Calculated properties

Ag₄Mg₃Ge (#139) was studied in r²SCAN, where its bare Drude plasma energy equals 6.15 eV, its lowest of the three principal unscreened plasma energies equals 6.08 eV, its lowest bulk plasmon energy equals 9.57 eV, its plasmonic figure of merit −ε′/ε″ at 633 nm equals 0.52, its total solar absorptance of an opaque surface equals 28 % and its T_lum (film thickness 10 nm) equals 19 %.

Within r²SCAN, Pt₂Pd₃ (#139) is found to have a bare Drude plasma energy of 6.94 eV, a lowest of the three principal unscreened plasma energies of 6.50 eV, a plasmonic figure of merit −ε′/ε″ at 633 nm of 1.1, a total solar absorptance of an opaque surface of 22 %, a T_lum (film thickness 10 nm) of 20 % and a width of the hyperbolic region of 0.00 eV.